At the PBE level, a (100) film of TiNiSi2 (about 8 Å thick (on the ordered crystal's own axes), with Ta for the outermost Ti) shows an electronic density of states near the Fermi level (within about 0.2 eV) of 0.504 states/eV per atom.

At the PBE+U level, a sheet of CuSnO2 [No. 99] (thickness of 3 layers) (remark: doubtful) shows an electronic density of states near the Fermi level (within about 0.2 eV) of 0.315 states/eV per atom.